First-principles data

* trigonal Ba$_{4}$Bi$_{2}$O$_{9}$ (P$\bar{3}$m1): r²SCAN magnetic moment per atom 0.00 μ_B/atom
* hexagonal AuBaPb (P6$_{3}$/mmc): r²SCAN magnetic moment per atom 0.20 μ_B/atom
* CrB-type CoTh: GGA-PBE magnetic moment per atom 0.00 μ_B/atom
* tetragonal CaMnSn (P4/nmm): GGA-PBE magnetic moment per atom 0.00 μ_B/atom
* GdRuPO (P4/nmm): r²SCAN magnetic moment per atom 0.00 μ_B/atom
* rhombohedral Al$_{4}$Li$_{8}$Te (R$\bar{3}$m): GGA-PBE magnetic moment per atom 0.00 μ_B/atom
* tetragonal Ba$_{3}$N$_{4}$ORu (I4/mcm): r²SCAN magnetic moment per atom 0.00 μ_B/atom
* rhombohedral Co$_{2}$Cr$_{3}$MoO$_{8}$ (R$\bar{3}$m): r²SCAN magnetic moment per atom 0.00 μ_B/atom
* B2 CdS: GGA-PBE magnetic moment per atom 0.00 μ_B/atom
* hexagonal Au$_{2}$Ga$_{3}$Y (P6/mmm): r²SCAN magnetic moment per atom 0.00 μ_B/atom
* GdCr2Si2C (P4/mmm): r²SCAN magnetic moment per atom 0.00 μ_B/atom
* rhombohedral CoO$_{5}$Ra$_{3}$ (R3c): r²SCAN+U magnetic moment per atom 0.00 μ_B/atom
* Ag2AlBS4 (I-4): r²SCAN magnetic moment per atom 0.00 μ_B/atom
* hexagonal AsPtY (P6$_{3}$mc): GGA-PBE magnetic moment per atom 0.00 μ_B/atom
* monoclinic GeLiNaO$_{3}$ (Cm): r²SCAN magnetic moment per atom 0.00 μ_B/atom
* infinite-layer LaNiO$_{2}$: r²SCAN+U magnetic moment per atom 0.00 μ_B/atom